First-principles data

Q: What does PET-OMAD-S (machine-learned potential) give for GeSi3 (space group P2/m) (+0.5% uniaxial strain along [100])?
A: The lowest zone-center optical phonon frequency (negative if imaginary) is 69.24 cm-1.

Task: estimate the DFT (PBEsol) result for Ge<sub>2</sub>SnSiO<sub>8</sub> (space group Pmmm).
Answer: lowest zone-center optical phonon frequency (negative if imaginary) 111.1 cm-1, ⟨ε<sub>∞</sub>⟩ 4.266 and isotropically averaged refractive index n(λ → ∞) 2.065

Task: estimate the DFT (PBE) result for InGa<sub>2</sub>PAs<sub>2</sub> (space group P3m1) ([11-20] axis strained by +3%, remaining dimensions unchanged).
Answer: lowest zone-center optical phonon frequency (negative if imaginary) 46.48 cm-1

Task: estimate the PBE+D3(BJ) result for Ca2BrI3 (space group P3m1).
Answer: lowest zone-center optical phonon frequency (negative if imaginary) 20.09 cm-1, ⟨ε<sub>∞</sub>⟩ 3.728, isotropically averaged refractive index n(λ → ∞) 1.931 and birefringence (n<sub>e</sub> − n<sub>o</sub>) -0.081

Q: What does MACE-MPA-0 (machine-learned potential) give for lead titanium tantalum oxide (Pb<sub>2</sub>TiTaO<sub>6</sub>) (space group P4/mmm)?
A: The lowest zone-center optical phonon frequency (negative if imaginary) is -36.26 cm-1.

Q: What does DFT (PBEsol) give for B2 nickel monoaluminide (space group Pm-3m) (under uniaxial strain of +2% in the [111] direction)?
A: The lowest zone-center optical phonon frequency (negative if imaginary) is 275.2 cm-1.

Q: What does DFT (PBE) give for ScBN<sub>2</sub> (space group R-3m)?
A: The lowest zone-center optical phonon frequency (negative if imaginary) is -764.5 cm-1.

Q: What does DFT (PBE) give for hcp aluminium (space group P6<sub>3</sub>/mmc)?
A: The lowest zone-center optical phonon frequency (negative if imaginary) is 139.2 cm-1.